With HSE06 on HSE06+D3(BJ) geometries, we obtain for a Se atom (bonded to 3 W at 2.49 to 2.52 Å; 3.0 Å from the defect's centre; 1.7 Å into the monolayer WSe2 from the interface) at an O dangling bond (backed by two Hf) with Cl in place of the O (charge 0; 0.9 Å into the amorphous HfO2 from the interface) in a stack of HfO<sub>2</sub> (amorphous) on WSe<sub>2</sub> (monolayer) (remark: one small model of the interface) an intrinsic-atomic-orbital (IAO) charge of Se (ground state) of -0.10 e.